Task: estimate the HSE06 result for SnPt11Al4 (Pm) (far pair) (remark: doubtful: it includes the strain energy of another functional's geometry).
Answer: pair interaction energy (negative = attractive) 0.595 eV

Q: What does MACE-MPA-0 (machine-learned potential) give for Y4IrSi7 (Cmmm, #65) (two solute atoms near each other)?
A: The pair interaction energy (negative = attractive) is 2.106 eV.

Q: What does MACE-MPA-0 (machine-learned potential) give for Ru8PbB9 (R3m, #160) (far configuration) (remark: doubtful: the cell, or its vacuum, may be too small for this result)?
A: The pair interaction energy (negative = attractive) is 0.424 eV.

Q: What does SOGGA give for Ti4RuIr7Al4 (I41/amd, #141) (far configuration) (remark: doubtful: it includes the strain energy of another functional's geometry)?
A: The pair interaction energy (negative = attractive) is -0.002 eV.

Q: What does r2SCAN+rVV10+SOC give for Cu4Zn2Si2TeSe7 (P1) (far pair) (remark: doubtful: it includes the strain energy of another functional's geometry)?
A: The pair interaction energy (negative = attractive) is -0.035 eV.

Q: What does r2SCAN give for GaAl3B4CN7 (P1) (middle pair) (remark: doubtful: the cells may differ in a second way, such as a distortion that only some of them made, so their differences needn't come from the stated change)?
A: The pair interaction energy (negative = attractive) is -4.446 eV.

Q: What does MACE-MPA-0 (machine-learned potential) give for Zr5ScNbRh5 (P1, #1) (far configuration)?
A: The pair interaction energy (negative = attractive) is -0.127 eV.

Q: What does r2SCAN give for SnPt7Al4 (Cm, #8) (far configuration) (remark: doubtful: the reference from which the result counts may be unsound)?
A: The pair interaction energy (negative = attractive) is 1.064 eV.